Calculated properties

We ran CCSD(T)//ωB97X-D3(BJ) on the gas-phase dissociative ionization e⁻ + BHEt2 → BEt2⁺ + H + 2 e⁻ (remark: not checked against measurements) and found that its thermochemical threshold energy at 0 K is 10.34 eV.
We ran CCSD(T)//ωB97X-D3(BJ) on the gas-phase dissociative electron attachment e⁻ + RhH(CO)3 → Rh(CO)3⁻ + H (remark: not checked against measurements) and found that its thermochemical threshold energy at 0 K is 0.69 eV.
When the gas-phase dissociative ionization e⁻ + WCl5(OEt) → WCl4(OEt) + Cl⁺ + 2 e⁻ is calculated with r2SCAN-D4//ωB97X-D3(BJ) (remark: not checked against measurements), the thermochemical threshold energy at 0 K is 15.68 eV.
We ran CCSD(T)//ωB97X-D3(BJ) on the gas-phase dissociative ionization e⁻ + HfCpH → HfH⁺ + Cp + 2 e⁻ (remark: not checked against measurements; a ground state's spin is unsure; a structure keeps a stray imaginary mode) and found that its thermochemical threshold energy at 0 K is 11.36 eV.
We ran ωB97M-V//ωB97X-D3(BJ) on dissociative ionization of gaseous Fe(C4H6)(CO) to Fe(C4H6)⁺ + CO + 2e⁻ by electron impact (ligand: butadiene) (remark: not checked against measurements; far from the other functionals; spin-contaminated) and found that its thermochemical threshold energy at 0 K is 7.74 eV.
We ran PBE0-D3(BJ)//ωB97X-D3(BJ) on electron-impact ion-pair formation of Ru⁺ and Br⁻ from gas-phase RuBr (remark: not checked against measurements; an atom's spin-orbit lowering may be too small) and found that its thermochemical threshold energy at 0 K is 7.29 eV.
We ran PBE0-D3(BJ)//ωB97X-D3(BJ) on the gas-phase dissociative ionization e⁻ + MoCl2(PMe3) → MoCl2 + PMe3⁺ + 2 e⁻ (remark: not checked against measurements) and found that its thermochemical threshold energy at 0 K is 9.48 eV.
When the gas-phase dissociative ionization e⁻ + AlH2(OtBu) → AlH2 + OtBu⁺ (rearranged) + 2 e⁻ is calculated with PBE0-D3(BJ)//ωB97X-D3(BJ) (remark: not checked against measurements), the thermochemical threshold energy at 0 K is 10.64 eV.